{"compound": "tetragonal Ru₃HfSc₂", "space_group": "P4/mmm", "method": "r2SCAN", "volume-normalised absorption cross-section of a small spherical particle in water over 400–700 nm [μm²/μm³]": 12, "volume-normalised absorption cross-section of a small spherical particle in water over 700–1350 nm [μm²/μm³]": 9.7}
{"compound": "tetragonal SnPd₆Ti", "space_group": "P4/mmm", "method": "r2SCAN", "volume-normalised absorption cross-section of a small spherical particle in water over 400–700 nm [μm²/μm³]": 10, "volume-normalised absorption cross-section of a small spherical particle in water over 700–1350 nm [μm²/μm³]": 2.8}
{"compound": "Zr5In6", "space_group": "Immm", "method": "r2SCAN", "volume-normalised absorption cross-section of a small spherical particle in water over 400–700 nm [μm²/μm³]": 15, "volume-normalised absorption cross-section of a small spherical particle in water over 700–1350 nm [μm²/μm³]": 4.7}
{"compound": "tetragonal Sn₃Ir₄ScSr₂", "space_group": "P4̄m2", "method": "r2SCAN", "volume-normalised absorption cross-section of a small spherical particle in water over 400–700 nm [μm²/μm³]": 16, "volume-normalised absorption cross-section of a small spherical particle in water over 700–1350 nm [μm²/μm³]": 6.0}
{"compound": "TaRhPt2", "space_group": "Amm2", "method": "r2SCAN", "volume-normalised absorption cross-section of a small spherical particle in water over 400–700 nm [μm²/μm³]": 6.9, "volume-normalised absorption cross-section of a small spherical particle in water over 700–1350 nm [μm²/μm³]": 2.6}
{"compound": "orthorhombic MoNbTa", "space_group": "Fmm2", "method": "r2SCAN", "volume-normalised absorption cross-section of a small spherical particle in water over 400–700 nm [μm²/μm³]": 12, "volume-normalised absorption cross-section of a small spherical particle in water over 700–1350 nm [μm²/μm³]": 4.1}
{"compound": "monoclinic Ag₅GeTe₆", "space_group": "C2/m", "method": "r2SCAN+rVV10", "volume-normalised absorption cross-section of a small spherical particle in water over 400–700 nm [μm²/μm³]": 23, "volume-normalised absorption cross-section of a small spherical particle in water over 700–1350 nm [μm²/μm³]": 5.9}
{"compound": "tetragonal MgLa₂Sr", "space_group": "P4mm", "method": "r2SCAN", "volume-normalised absorption cross-section of a small spherical particle in water over 400–700 nm [μm²/μm³]": 25, "volume-normalised absorption cross-section of a small spherical particle in water over 700–1350 nm [μm²/μm³]": 5.0}
{"compound": "orthorhombic Bi₂AgPd₈", "space_group": "Immm", "method": "r2SCAN", "volume-normalised absorption cross-section of a small spherical particle in water over 400–700 nm [μm²/μm³]": 19, "volume-normalised absorption cross-section of a small spherical particle in water over 700–1350 nm [μm²/μm³]": 4.1}
{"compound": "tetragonal PtCoSi₄", "space_group": "P4/mmm", "method": "r2SCAN", "volume-normalised absorption cross-section of a small spherical particle in water over 400–700 nm [μm²/μm³]": 14, "volume-normalised absorption cross-section of a small spherical particle in water over 700–1350 nm [μm²/μm³]": 9.6}
{"compound": "orthorhombic ZnAu₂La₃", "space_group": "Cmmm", "method": "r2SCAN", "volume-normalised absorption cross-section of a small spherical particle in water over 400–700 nm [μm²/μm³]": 27, "volume-normalised absorption cross-section of a small spherical particle in water over 700–1350 nm [μm²/μm³]": 6.2}
{"compound": "hexagonal lanthanum monotelluride (LaTe)", "space_group": "P6₃/mmc", "method": "r2SCAN+rVV10", "volume-normalised absorption cross-section of a small spherical particle in water over 400–700 nm [μm²/μm³]": 10, "volume-normalised absorption cross-section of a small spherical particle in water over 700–1350 nm [μm²/μm³]": 20}
{"compound": "cubic SnRhFeHf", "space_group": "F4̄3m", "method": "r2SCAN", "volume-normalised absorption cross-section of a small spherical particle in water over 400–700 nm [μm²/μm³]": 11, "volume-normalised absorption cross-section of a small spherical particle in water over 700–1350 nm [μm²/μm³]": 5.9}
{"compound": "tetragonal Ni₃ScCa₂As₄", "space_group": "P4̄m2", "method": "r2SCAN", "volume-normalised absorption cross-section of a small spherical particle in water over 400–700 nm [μm²/μm³]": 15, "volume-normalised absorption cross-section of a small spherical particle in water over 700–1350 nm [μm²/μm³]": 9.4}
{"compound": "cubic BiRh₄La", "space_group": "F4̄3m", "method": "r2SCAN", "volume-normalised absorption cross-section of a small spherical particle in water over 400–700 nm [μm²/μm³]": 15, "volume-normalised absorption cross-section of a small spherical particle in water over 700–1350 nm [μm²/μm³]": 2.9}
{"compound": "tetragonal Au₂ZrSc₂", "space_group": "P4/mbm", "method": "r2SCAN", "volume-normalised absorption cross-section of a small spherical particle in water over 400–700 nm [μm²/μm³]": 23, "volume-normalised absorption cross-section of a small spherical particle in water over 700–1350 nm [μm²/μm³]": 4.2}
{"compound": "tetragonal Sn₃ZnPt₁₂", "space_group": "P4/mmm", "method": "r2SCAN", "volume-normalised absorption cross-section of a small spherical particle in water over 400–700 nm [μm²/μm³]": 10, "volume-normalised absorption cross-section of a small spherical particle in water over 700–1350 nm [μm²/μm³]": 2.3}
{"compound": "monoclinic Au₃Ag₂Pd", "space_group": "P2₁/m", "method": "r2SCAN", "volume-normalised absorption cross-section of a small spherical particle in water over 400–700 nm [μm²/μm³]": 26, "volume-normalised absorption cross-section of a small spherical particle in water over 700–1350 nm [μm²/μm³]": 4.0}
{"compound": "orthorhombic SnLa₂Si₂", "space_group": "Cmmm", "method": "r2SCAN", "volume-normalised absorption cross-section of a small spherical particle in water over 400–700 nm [μm²/μm³]": 15, "volume-normalised absorption cross-section of a small spherical particle in water over 700–1350 nm [μm²/μm³]": 5.2}
{"compound": "La3Ir2Cu4", "space_group": "C2/m", "method": "r2SCAN", "volume-normalised absorption cross-section of a small spherical particle in water over 400–700 nm [μm²/μm³]": 13, "volume-normalised absorption cross-section of a small spherical particle in water over 700–1350 nm [μm²/μm³]": 5.4}
{"compound": "rhombohedral AlCu₂PtSc₄", "space_group": "R3̄m", "method": "r2SCAN", "volume-normalised absorption cross-section of a small spherical particle in water over 400–700 nm [μm²/μm³]": 21, "volume-normalised absorption cross-section of a small spherical particle in water over 700–1350 nm [μm²/μm³]": 7.4}
{"compound": "cubic SnAgLi₂", "space_group": "Fm3̄m", "method": "r2SCAN", "volume-normalised absorption cross-section of a small spherical particle in water over 400–700 nm [μm²/μm³]": 13, "volume-normalised absorption cross-section of a small spherical particle in water over 700–1350 nm [μm²/μm³]": 6.6}
{"compound": "orthorhombic Mo₂V₃B₆", "space_group": "Cmmm", "method": "r2SCAN", "volume-normalised absorption cross-section of a small spherical particle in water over 400–700 nm [μm²/μm³]": 14, "volume-normalised absorption cross-section of a small spherical particle in water over 700–1350 nm [μm²/μm³]": 5.0}
{"compound": "LaMg2SnGe", "space_group": "I4mm", "method": "r2SCAN", "volume-normalised absorption cross-section of a small spherical particle in water over 400–700 nm [μm²/μm³]": 15, "volume-normalised absorption cross-section of a small spherical particle in water over 700–1350 nm [μm²/μm³]": 5.3}
{"compound": "MgPd6In", "space_group": "P-6m2", "method": "r2SCAN", "volume-normalised absorption cross-section of a small spherical particle in water over 400–700 nm [μm²/μm³]": 19, "volume-normalised absorption cross-section of a small spherical particle in water over 700–1350 nm [μm²/μm³]": 5.3}
{"compound": "hexagonal ZnCuZr", "space_group": "P6₃/mmc", "method": "r2SCAN", "volume-normalised absorption cross-section of a small spherical particle in water over 400–700 nm [μm²/μm³]": 15, "volume-normalised absorption cross-section of a small spherical particle in water over 700–1350 nm [μm²/μm³]": 3.9}
{"compound": "Y8Si3SeS4", "space_group": "R-3m", "method": "r2SCAN", "volume-normalised absorption cross-section of a small spherical particle in water over 400–700 nm [μm²/μm³]": 18, "volume-normalised absorption cross-section of a small spherical particle in water over 700–1350 nm [μm²/μm³]": 10}
{"compound": "Cu2AuSiSe4", "space_group": "I-42m", "method": "r2SCAN", "volume-normalised absorption cross-section of a small spherical particle in water over 400–700 nm [μm²/μm³]": 6.1, "volume-normalised absorption cross-section of a small spherical particle in water over 700–1350 nm [μm²/μm³]": 13}
{"compound": "Sc3InP", "space_group": "Pm-3m", "method": "r2SCAN", "volume-normalised absorption cross-section of a small spherical particle in water over 400–700 nm [μm²/μm³]": 16, "volume-normalised absorption cross-section of a small spherical particle in water over 700–1350 nm [μm²/μm³]": 3.2}
{"compound": "rhombohedral YLaPS", "space_group": "R3m", "method": "r2SCAN", "volume-normalised absorption cross-section of a small spherical particle in water over 400–700 nm [μm²/μm³]": 8.6, "volume-normalised absorption cross-section of a small spherical particle in water over 700–1350 nm [μm²/μm³]": 29}
{"compound": "MnNi5Al4", "space_group": "P4/mmm", "method": "r2SCAN", "volume-normalised absorption cross-section of a small spherical particle in water over 400–700 nm [μm²/μm³]": 22, "volume-normalised absorption cross-section of a small spherical particle in water over 700–1350 nm [μm²/μm³]": 7.2}
{"compound": "orthorhombic SnNi₂Ca", "space_group": "Pmma", "method": "r2SCAN", "volume-normalised absorption cross-section of a small spherical particle in water over 400–700 nm [μm²/μm³]": 23, "volume-normalised absorption cross-section of a small spherical particle in water over 700–1350 nm [μm²/μm³]": 5.7}